Simulation summary

## the reaction Ir(EtCp)(chd)* → Ir(chd)* + (EtCp)* on Ir(211) precovered with 7.7 O per nm², 1.82 nm² cell, chd: 1,3-cyclohexadiene
harmonic transition-state theory on optB88-vdW//rev-vdW-DF2 results
remark: the same calculation in rev-vdW-DF2 missed its lab check on clean surfaces' barriers; an adsorbate's ring lies on the surface, and has nearly left its metal; the barrier may be too high, as the path starts above the reactants' lowest state; may be too fast, as any rise to the separated fragments isn't counted
200 °C forward rate constant, log10(k/s⁻¹): 8.7
300 °C forward rate constant, log10(k/s⁻¹): 9.6
400 °C forward rate constant, log10(k/s⁻¹): 10.2